First-principles data

Formula; Case; Functional; Remark; Gibbs free energy of activation ΔG‡ at 25 °C for the greatest climb from the reactants or any previously reached minimum [kJ mol⁻¹]
aqueous-phase scission of the germanium–tin bond in Ge(OH)3-SnH3 (a molecular model for GeSn) by HF; 3 additional explicit H₂O, etchant at 1 mol L⁻¹, alternative pathway (associative) rather than the lowest found; ωB97M-V/SMD//B3LYP-D4; "this method missed its lab check; the vibrations don't confirm a saddle"; 149.5
Si–Ge bond cleavage in SiH2(GeH3)-GeH3 (a cluster model of SiGe) by OH⁻ in aqueous solution; 3 additional explicit waters, etchant concentration 1 mol/L, direct mechanism with no adduct formation, alternative to the lowest-energy path located; ωB97M-V/C-PCM//B3LYP-D4; "this method missed its lab check; ωB97M-V's barriers for Ge and SiGe are far above those from measured etch rates"; 58.6
the aqueous cleavage of the Si-Si bond of SiH2(OH)-SiH(SiH3)2 (a cluster model of silicon) by water; 3 further explicit waters, in pure water, an alternative to the lowest path found, associative path; ωB97M-V/C-PCM//B3LYP-D4; this method missed its lab check; 96.0
aqueous cleavage of the Sn-O bond of Sn(CH3)(OH)2-OSn(OH)2CH3 (a cluster model of a tin-oxo resist) by two HF; +3 explicit H2O, 1 M etchant in already associated form, alternative to the lowest route found, entering ligand binds the metal first; ωB97M-V/C-PCM//B3LYP-D4; "this method missed its lab check; rough, as a constrained structure stands in for a saddle; the metal has fewer neighbors than in many solids, so may react far more easily than its film; the metal may hold too few waters; ωB97M-V's barriers on metals are below measured ones; forms with a further bridge, which can be much lower, were left out"; 59.1